We ran ωB97M-V//r2SCAN+rVV10 with a CCSD(T) cluster correction on the reaction SiH2(g) + H* → SiH3* (insertion in a surface bond) at a surface Si atom on H-covered 4H-SiC(0001) (0.98 nm² cell) (remark: not checked against measurements; a structure isn't fully relaxed) and found that its reaction energy ΔE, separated reactants → product is -0.66 eV.

When atomic Mo adsorbed on Mo(321) precovered with 16.2 Si per nm² (1.11 nm² cell) is calculated with rev-vdW-DF2 (remark: the surface itself rearranges; the layer rearranges into a higher form than its reference, and a lower one may exist), the Bader charge on the adsorbate (net) is 0.10 e, the change in surface work function after adsorption is -0.10 eV and the highest harmonic wavenumber of the adsorbate is 222 cm⁻¹.

When the reaction O-H* + HfCp(NMe2)3 → O-Hf(NMe2)3* + CpH (HfCp(NMe2)3 = (cyclopentadienyl)tris(dimethylamido)hafnium) on amorphous SiO2 film surface with an areal OH density of 4.1/nm² (supercell area 1.45 nm², p_gas = 10 Pa) is calculated with transition-state theory on ωB97M-V//r2SCAN+rVV10 (remark: r2SCAN+rVV10 missed its lab check on sticking probabilities; a lower path may exist; includes a surface proton's move; one patch of a glass that a learned potential made; the slab has a lower form; with estimated vibrations), the log10 of the site-normalised net rate (s⁻¹) at 150 °C, parallel reactions not considered is -7.3, the log10 of the site-normalised net rate (s⁻¹) at 250 °C, parallel reactions not considered is -6.8, the log10 of the site-normalised net rate (s⁻¹) at 350 °C, parallel reactions not considered is -6.5 and the log10 of the site-normalised net rate (s⁻¹) at 450 °C, parallel reactions not considered is -6.3.

We ran DFT-PBEsol on an interstitial In atom (In_i) in HfZrO4 (Pc, no. 7) (ordered alloy, lowest-energy configuration along the migration path) (remark: a rival form or path lies close; not checked against measurements) and found that its trace of the relaxation volume tensor for q = +1, E_F at the VBM is 19.1 Å3 and its ΔV_rel (q = +1, E_F = E_C) is 21.4 Å3.

When lanthanum-doped ZrO2 in the polar Pca2_1 phase, La on 12.5% of cation sites with compensating V_O on 3.12% of O sites ((001)-oriented film at 0% biaxial strain, single Zr28La4O62 special quasirandom structure) is calculated with DFT-PBEsol (remark: not checked against measurements; the polar phase is strongly distorted), the mean static dielectric constant at fixed strain is 32.1, the through-thickness static dielectric constant at fixed strain is 38.3, the mean electronic dielectric constant is 5.39, the κ along the long axis a (static, fixed strain) is 25.0, the static dielectric tensor component ε_22 at constant strain is 32.9 and the static dielectric tensor component ε_33 at fixed strain, with 3 along the polar axis c is 38.3.

When TiCpCl2 adsorbed on Si/Ti-terminated C54-TiSi2(131) (axes a < b < c) is calculated with optB88-vdW//rev-vdW-DF2 (remark: the same calculation in rev-vdW-DF2 missed its lab check), the formation energy w.r.t. Ti(s) + CH4(g) + HCl(g) + H2(g) is -1.38 eV.

When the reaction Al(Cp)* → Al* + (Cp)* on Al/Ni-terminated NiAl(110) is calculated with harmonic transition-state theory on rev-vdW-DF2 (remark: this method missed its lab check on barriers), the log10 of the forward rate constant in s⁻¹ at 200 °C is -4.5, the log10 of the forward rate constant in s⁻¹ at 300 °C is -1.5, the log10 of the forward rate constant in s⁻¹ at 400 °C is 0.6, the base-10 logarithm of the per-site reverse rate constant in s⁻¹ at 300 °C and unit coverages is 9.2 and the log10 of the reactive uptake coefficient per gas-surface collision at T = 300 °C is 0.0.

We ran scalar-relativistic r2SCAN on the N–Ag pair (neutral atoms, isolated) (spin-polarized (unrestricted), lowest state found) and found that its ⟨S^2⟩ at 0.45 Å separation is 2.01, its ⟨S^2⟩ at 0.5 Å separation is 2.02, its ⟨S^2⟩ at 0.6 Å separation is 2.02, its ⟨S^2⟩ at 0.7 Å separation is 2.02, its ⟨S^2⟩ at 0.8 Å separation is 2.01 and its ⟨S^2⟩ at 0.9 Å separation is 2.01.